Compound & Symmetry & System & Method & Remark & Result \\
\hline
CHI3 & P63 & at 3 GPa & LDA & - & calculated E$_g$^dir 1.979 eV \\
orthorhombic aluminum tungstate & - & - & GW (G0W0 from r²SCAN) & - & calculated band gap 7.53 eV \\
Pd$_2$AgCu$_3$ & I4/mmm, tetragonal & - & r²SCAN+D3(BJ) & - & mean atomic volume 13.3 Å³ per atom \\
Li$_6$WO$_6$ & R$\bar{3}$, rhombohedral & - & PBEsol & - & mean atomic volume 9.3 Å³ per atom \\
CrHfCN & R3m, rhombohedral & - & PET-OMat-S (machine-learned potential) & not the ground state & mean atomic volume 10.6 Å³ per atom \\
MgNbCo$_4$Ga$_2$ & P4/mmm, tetragonal & - & MACE-MPA-0 (machine-learned potential) & - & modulus of rigidity (Hill average) 72.83 GPa; Young's modulus E in the Hill approximation 187.8 GPa; elastic stiffness constant C$_{11}$ 274.2 GPa; elastic stiffness constant C$_{12}$ 54.64 GPa; elastic stiffness constant C$_{13}$ 118.6 GPa; elastic stiffness constant C$_{33}$ 205.7 GPa \\
TaCuSi & P6$_3$/mmc, hexagonal & - & PBEsol & - & density of states N(E) averaged over approximately E$_F$ ± 0.2 eV 0.307 states/eV per atom; modulus of rigidity (Hill average) 100.3 GPa; Young's modulus E in the Hill approximation 258.3 GPa; elastic stiffness constant C$_{11}$ 350.2 GPa; elastic stiffness constant C$_{12}$ 154.7 GPa; elastic stiffness constant C$_{13}$ 151.5 GPa \\
Ga$_3$Al$_5$PAs$_7$ & R3m, rhombohedral & - & HSE06 & - & mean atomic volume 22.5 Å³ per atom \\
YPd$_2$Al & P6$_3$/mmc, hexagonal & - & r²SCAN+SOC & - & mean atomic volume 18.7 Å³ per atom \\
alpha-tungsten carbide & - & [1$\bar{1}$00] axis strained uniaxially by -1.2% & r²SCAN+SOC & - & density of states N(E) averaged over approximately E$_F$ ± 0.2 eV 0.128 states/eV per atom; strain energy E$_s$ 3.145 meV/atom; uniaxial normal stress (compression negative) -7.928 GPa \\
Sr2Cu2CdO2Se2 & I4/mmm & on the lattice of Sr2Cu2ZnO2Se2 & MACE-MPA-0 (machine-learned potential) & - & compression modulus 88 GPa \\
L12 VPd$_3$ & - & biaxially strained by +1% in the (001) plane & PBEsol & - & net spin moment 0.31 μB/atom \\
AuCl3 & P21/c & at 4 GPa & r²SCAN+D3(BJ) & - & longest Au bond length in the first coordination shell 2.342 Å; ΔV/V$_0$ -15.63 % \\
C4H12I6O4Ta2 & P-1 & - & r²SCAN+D3(BJ)-ATM & doubtful & electron effective mass 6.21 mₑ \\
Fe$_2$Pd$_3$ & Cmcm, orthorhombic & udud magnetic order & HSE06 & - & net spin moment 0.00 μB/atom \\
CaAgTeCl & R-3m & - & HSE06+D3 & - & ρ 4.905 g/cc; average nearest-neighbor distance ⟨d$_{NN}$⟩ 2.835 Å; lattice parameter along the a axis 4.549 Å; cell parameter along the c axis 35.24 Å; ⟨d⟩ from the Cl site to its 3 NNs 2.826 Å \\
Sc$_2$Zn & I4/mmm, tetragonal & - & AM05 & - & density of states N(E) averaged over approximately E$_F$ ± 0.2 eV 1.398 states/eV per atom; ⟨v$_F$⟩ 1.873 10⁵ m/s \\
oxygen difluoride (OF$_2$) & P4$_2$/mnm, tetragonal & - & vdW-DF-cx & - & mean atomic volume 13.6 Å³ per atom \\
Pb2MgSe3 & Immm & - & LDA & - & calculated E$_g$^dir 0.975 eV \\
CsRb3P2Br10 & Pmm2 & at 0.5 GPa & optB88-vdW & - & calculated E$_g$^dir 2.538 eV \\
Ag$_4$AlSnSb$_2$ & P$\bar{4}$m2, tetragonal & - & PET-MAD-S 1.6 (machine-learned potential) & - & elastic stiffness constant C$_{11}$ 72.46 GPa; elastic stiffness constant C$_{12}$ 58.68 GPa; elastic stiffness constant C$_{13}$ 47.92 GPa; elastic stiffness constant C$_{33}$ 55.44 GPa; elastic stiffness constant C$_{44}$ -21.27 GPa \\
C$_6$H$_9$TlF$_3$NO & P2$_1$/c, monoclinic & - & r²SCAN+D3(BJ) & doubtful & direction-averaged hole mass m$_h$ (harmonic mean) 7.060 mₑ \\
BaHgZn2 & R3m & on the lattice of BaMgZn2 & HISS & - & calculated band gap 0.00 eV \\
W$_3$Pd$_2$ & I4/mmm, tetragonal & biaxially strained by +1% in the (110) plane & r2SCAN & - & mean atomic volume 15.3 Å³ per atom \\
C$_{16}$Co$_3$CrNO$_{14}$ & P2$_1$/m, monoclinic & pressurized to 2 GPa & r²SCAN+rVV10 & - & calculated band gap 1.82 eV \\
IrRhCoCu & P3m1 & spins up-up-down-down & r2SCAN & doubtful & ΔE with respect to the parallel-spin start 351.4 meV per Co atom \\
FeCu & P4/mmm & - & MACE-MPA-0 (machine-learned potential) & - & modulus of rigidity (Hill average) 53.85 GPa; Young's modulus E in the Hill approximation 144.2 GPa; elastic stiffness constant C$_{11}$ 265.9 GPa; elastic stiffness constant C$_{12}$ 59.82 GPa; elastic stiffness constant C$_{13}$ 119.8 GPa; elastic stiffness constant C$_{33}$ 208.4 GPa \\
MgScBi & P4/nmm & - & r2SCAN & - & density of states N(E) averaged over approximately E$_F$ ± 0.2 eV 0.733 states/eV per atom \\
Sr$_2$Ca$_2$Bi$_2$Se & I4/mmm, tetragonal & pressurized to 1 GPa & PBEsol & - & strong optical absorption onset E$_{onset}$ at 10 μm⁻¹ 1.265 eV; reflectivity R(λ = 589 nm) 43.22 %; refractive index n (λ = 589 nm) 3.977; k (589 nm) 1.802; refractive index n (λ = 193 nm) 0.929; k (193 nm) 1.346 \\
Na6AsPS8 & Pm & +2% uniaxial strain along [001] & r2SCAN & - & strain energy E$_s$ 0.664 meV/atom; uniaxial normal stress (compression negative) 0.364 GPa \\
BaNiO3 & #186 & +2% (10-10) biaxial strain & LDA & - & calculated band gap 1.00 eV \\
Si$_2$Ge$_3$ & R3m, rhombohedral & pressurized to 6 GPa & HSE06 & - & ΔV/V$_0$ -6.072 % \\